First-principles data

Calculations on a free-standing (011)-oriented film of polar orthorhombic HfO2 (Pmn21, 5 cation layers thick) (orientation given for a 3.4 × 5.1 × 3.8 Å bulk cell, each surface with 2 NH in place of 2 O per 43 Å²) with r2SCAN+rVV10 (remark: not checked against measurements; includes the effect of the field from its faces' net charge; it may have no barrier to the lower form; rough, as the bare film leaves this phase; only metastable) yield an energy change from the bare film (per O replaced by NH, taking up NH3 and giving off H2O, negative if favorable) of 1.963 eV.
With one-shot HSE06 on r2SCAN+rVV10 orbitals and geometries, we obtain for a free-standing (100) film of 6 cation layers cut from antipolar orthorhombic (Pbca) Hf0.5Zr0.5O2 (indexed on a 10.0 × 5.2 × 5.1 Å cell, Hf and Zr in alternate planes, with 2 HCl taken up on each face per 27 Å² cell) (remark: not checked against measurements; the bare film is only metastable) an energy change from the bare film (per HCl taken up, negative if favorable) of -1.644 eV.
With r2SCAN on r2SCAN+rVV10 geometries, we obtain for a substrate-free film of 6 cation layers cut parallel to (0001) from a wurtzite-type AlN crystal (P63mc) ((2×2) surface cell, NH2⁻ on the positive face and H⁺ on the negative face, 4 of each added per 33 Å²) (remark: not checked against measurements; unsure, as the film's gap is nearly or fully closed in r2SCAN+rVV10; includes the effect of the field from its faces' net charge; the bare film is only metastable) an energy change from the bare film (per pair of charges put on the faces, taking up NH3, negative if favorable) of -2.994 eV.
With HSE06 on r2SCAN+rVV10 geometries, we obtain for an M-phase (P21/c) ZrO2 (001) film with 2 layers of metal ions and vacuum on both sides (O → 2 F substitution, 2 per 27 Å² on each side) (remark: not checked against measurements; the bare film is only metastable) an energy change from the bare film (per O replaced by 2 F, taking up HF and giving off H2O, negative if favorable) of -2.261 eV and a change in ionisation energy from the bare film (from the bulk band edge, mean of both faces) of 2.62 eV.